Simulation summary

Q: What does r2SCAN+D3(BJ) give for a free-standing 2D crystal of Bi2 S2 Te1 [R3m] (1 layer)?
A: The cleaving energy is 0.3 J/m^2.